Computed values

According to r2SCAN+rVV10, SnS-type SiGeSe₂ monolayer, SiSe side up and GeSe side down (in a form with the cell's two metals shifted opposite ways, on the polar form's lattice) (remark: not checked against measurements; the gap closes away from the polar form, so it's sensitive to the k-mesh) has an energy relative to the polar form of 290.58 meV per 4-atom cell.

According to LDA, an SnS-type monolayer of Si₂SeTe (Si and Se above, Si and Te below) (displacement switched to the zigzag direction, polar lattice kept) (remark: not checked against measurements; rough, as the gap is nearly or fully closed; the gap closes away from the polar form, so it's sensitive to the k-mesh; the gap closes, so it's sensitive to the k-mesh) has an energy relative to the polar form of 40.30 meV per 4-atom cell.

According to r2SCAN+rVV10, a SnSiSSe monolayer of the SnS structure type whose top side carries Si and Se and whose bottom side carries Sn and S (with no polar displacement, on the polar form's lattice) (remark: not checked against measurements; the gap closes away from the polar form, so it's sensitive to the k-mesh) has an energy relative to the polar form of 618.72 meV per 4-atom cell.

According to r2SCAN+rVV10, SnS-type SnSiSe₂ monolayer, SiSe side up and SnSe side down (in a form that is relaxed from a start with the two planes slid opposite ways, and the metals close together between the chalcogens, on the polar form's lattice) (remark: not checked against measurements; the gap closes away from the polar form, so it's sensitive to the k-mesh) has an energy relative to the polar form of -316.48 meV per 4-atom cell.

At the r2SCAN+rVV10 level, a PbGeSSe monolayer of the SnS structure type whose top side carries Ge and S and whose bottom side carries Pb and Se (displacement switched to the zigzag direction, polar lattice kept) (remark: not checked against measurements) shows an energy relative to the polar form of 338.79 meV per 4-atom cell.

At the r²SCAN level, an SnS-type monolayer of SiGeSeTe (Si and Se above, Ge and Te below) (in a form with the polar displacement along the diagonal, on its own relaxed lattice) (remark: not checked against measurements; the gap closes away from the polar form, so it's sensitive to the k-mesh) shows an energy relative to the polar form of 104.35 meV per 4-atom cell.

According to PBEsol, SnS-type PbGeSe₂ monolayer, GeSe side up and PbSe side down (with no polar displacement, on the polar form's lattice) (remark: not checked against measurements) has an energy relative to the polar form of 94.60 meV per 4-atom cell.

At the HSE06 on r2SCAN+rVV10 geometries level, an SnS-type monolayer of SiS (in a form with no polar shift, on the polar form's lattice) (remark: not checked against measurements) shows an energy relative to the polar form of 1516.39 meV per 4-atom cell.